{"formula": "Al3TaTi2", "sg": "P2/m, monoclinic", "xc": "PBEsol", "incompressibility [GPa]": 136}
{"formula": "SiAsS", "sg": "P-1, triclinic", "case": "-1.2% uniaxial strain along [100]", "xc": "rVV10", "average volume per atom [Å³/atom]": 23.7}
{"formula": "Mn3V2Ti", "sg": "P4/mmm, tetragonal", "xc": "r2SCAN", "remark": "doubtful", "lowest q = 0 optical phonon frequency ν_opt (minus sign if imaginary) [1/cm]": 127.5}
{"formula": "AlTiSc2O", "sg": "P4/mmm, tetragonal", "xc": "WC", "calculated band gap [eV]": 0.00}